First-principles data

With transition-state theory on RPBE//r2SCAN+rVV10, we obtain for the ligand transfer F* + SnCl4 → Cl* + SnFCl3, which hands Cl to the added Al atom (originally bonded to 5 F) on α-AlF3(01-12) decorated with a single added AlF3 unit (in-plane supercell area: 1.92 nm2) (remark: r2SCAN+rVV10 missed its lab check on barriers; a lower path may exist) a log10 of the rate of crossing the barrier in s⁻¹ (from the gas at 1 Torr, per free site, 150 °C) of -12.7, a log10 of the rate of crossing the barrier in s⁻¹ (from the gas at 1 Torr, per free site, 250 °C) of -10.1 and a log10 of the rate of crossing the barrier in s⁻¹ (from the gas at 1 Torr, per free site, 350 °C) of -8.3.
With transition-state theory on RPBE//r2SCAN+rVV10, we obtain for the reaction SnCl2(g) + H* → SnHCl2* (insertion in a surface bond) at a surface Ge atom on hydrogen-covered germanium (111) surface (1.25 nm² simulation cell) (remark: not checked against measurements) a log10 of the rate of crossing the barrier in s⁻¹ (from the gas at 1 Torr, per free site, 300 °C) of -11.9, a log10 of the rate of crossing the barrier in s⁻¹ (from the gas at 1 Torr, per free site, 400 °C) of -9.9 and a log10 of the rate of crossing the barrier in s⁻¹ (from the gas at 1 Torr, per free site, 500 °C) of -8.4.
Calculations on the etch step (*Si)2(*SiH)Si• + HCl(g) → (*Si)2(*SiH)SiCl + H(g) (the dangling bond taking Cl from HCl) on dimerized Si(100)-(2×1) with one terminal Si-H bond per dimer atom (lateral cell size: 1.18 nm²) with transition-state theory on r2SCAN+rVV10 (remark: this method missed its lab check on barriers; semilocal DFT tends to lower or remove radicals' barriers) yield a log10 of the rate of crossing the barrier in s⁻¹ (from the gas at 1 Torr, per free site, 25 °C) of -3.3, a log10 of the rate of crossing the barrier in s⁻¹ (from the gas at 1 Torr, per free site, 250 °C) of -0.1, a log10 of the rate of crossing the barrier in s⁻¹ (from the gas at 1 Torr, per free site, 600 °C) of 1.7, a log10 of the rate constant of crossing the barrier in s⁻¹ (from the adsorbed state, 25 °C) of 2.2 and a log10 of the rate constant of crossing the barrier in s⁻¹ (from the adsorbed state, 250 °C) of 6.9.
Calculations on the etch step *TiCl2 + HCl(g) → *TiCl2-Cl + H (on 1 O) (HCl splitting its H-Cl bond; once the site has reacted with 2 HCl) on bare anatase TiO2(001) (1.28 nm² cell) with transition-state theory on RPBE//r2SCAN+rVV10 (remark: not checked against measurements; the reference surface relaxed to a lower form; the surface is metastable, as it has a lower form) yield a log10 of the rate of crossing the barrier in s⁻¹ (from the gas at 1 Torr, per free site, 25 °C) of -1.5, a log10 of the rate of crossing the barrier in s⁻¹ (from the gas at 1 Torr, per free site, 250 °C) of 0.2 and a log10 of the rate of crossing the barrier in s⁻¹ (from the gas at 1 Torr, per free site, 600 °C) of 1.3.
With transition-state theory on rev-vdW-DF2//r2SCAN+rVV10, we obtain for the reaction O-SiH2(NMe2)* + NH3 → O-SiH2(NH2)* + HNMe2 (co-reactant's ligand exchange; following O-H* + SiH2(NMe2)2 → O-SiH2(NMe2)* + HNMe2; the grafted Si is bonded to one O of the surface) on (101) face of α-cristobalite (SiO2) bearing 4.9 single silanols (≡Si–OH) per square nanometre (computational cell spanning 1.63 nm^2) (remark: r2SCAN+rVV10 missed its lab check on barriers; a higher saddle may lie on the way) a log10 of the rate of crossing the barrier in s⁻¹ (from the gas at 1 Torr, per free site, 100 °C) of -2.3, a log10 of the rate of crossing the barrier in s⁻¹ (from the gas at 1 Torr, per free site, 200 °C) of -1.8, a log10 of the rate of crossing the barrier in s⁻¹ (from the gas at 1 Torr, per free site, 300 °C) of -1.4, a log10 of the rate of crossing the barrier in s⁻¹ (from the gas at 1 Torr, per free site, 400 °C) of -1.2, a log10 of the rate constant of crossing the barrier in s⁻¹ (from the adsorbed state, 100 °C) of 0.5 and a log10 of the rate constant of crossing the barrier in s⁻¹ (from the adsorbed state, 200 °C) of 2.6.
Calculations on the etch step CH3Cl(g) → CH3 (on 1 Sb) + Cl (on 1 Ga) (CH3Cl breaking its C-Cl bond) on clean GaSb(110) (lateral cell size: 1.58 nm²) with transition-state theory on rev-vdW-DF2//r2SCAN+rVV10 (remark: not checked against measurements) yield a log10 of the rate of crossing the barrier in s⁻¹ (from the gas at 1 Torr, per free site, 25 °C) of 0.3, a log10 of the rate of crossing the barrier in s⁻¹ (from the gas at 1 Torr, per free site, 250 °C) of 1.0, a log10 of the rate of crossing the barrier in s⁻¹ (from the gas at 1 Torr, per free site, 600 °C) of 1.7, a log10 of the rate constant of crossing the barrier in s⁻¹ (from the adsorbed state, 25 °C) of 3.9, a log10 of the rate constant of crossing the barrier in s⁻¹ (from the adsorbed state, 250 °C) of 7.2 and a log10 of the rate constant of crossing the barrier in s⁻¹ (from the adsorbed state, 600 °C) of 9.0.
Calculations on the reaction O-AlMeCl* + N2O → O-AlCl(OMe)* + N2 (oxidant's insertion; following O-H* + AlMe2Cl → O-AlMeCl* + CH4; the grafted Al is bonded to one O and two OH of the surface) on α-Al2O3(0001) hydroxylated to 15.3 bridging OH/nm² (computational cell spanning 1.37 nm^2) with transition-state theory on rev-vdW-DF2//r2SCAN+rVV10 (remark: not checked against measurements) yield a log10 of the rate of crossing the barrier in s⁻¹ (from the gas at 1 Torr, per free site, 100 °C) of -13.5, a log10 of the rate of crossing the barrier in s⁻¹ (from the gas at 1 Torr, per free site, 200 °C) of -10.2, a log10 of the rate of crossing the barrier in s⁻¹ (from the gas at 1 Torr, per free site, 300 °C) of -8.0, a log10 of the rate of crossing the barrier in s⁻¹ (from the gas at 1 Torr, per free site, 400 °C) of -6.5, a log10 of the rate constant of crossing the barrier in s⁻¹ (from the adsorbed state, 100 °C) of -7.7 and a log10 of the rate constant of crossing the barrier in s⁻¹ (from the adsorbed state, 200 °C) of -3.6.
With transition-state theory on RPBE//r2SCAN+rVV10, we obtain for the reaction N2H4(g) → N2H3* + H* (dissociative adsorption; N2H3 goes to the In rest atom and H to the In adatom) at an adatom and the nearest rest atom (bare In and bare In) on clean InN(0001)-2×2 with In adatoms (1.30 nm² cell) (remark: r2SCAN+rVV10 missed its lab check on barriers; its electronic state is in doubt) a log10 of the rate of crossing the barrier in s⁻¹ (from the gas at 1 Torr, per free site, 400 °C) of -1.6, a log10 of the rate of crossing the barrier in s⁻¹ (from the gas at 1 Torr, per free site, 550 °C) of -1.0 and a log10 of the rate of crossing the barrier in s⁻¹ (from the gas at 1 Torr, per free site, 700 °C) of -0.6.